Calculated properties

r2SCAN meta-GGA predicts that Al9Au2Y3 (Immm) has a permittivity at 633 nm (ε1) of 6.6 and a permittivity at 633 nm (ε2) of 29.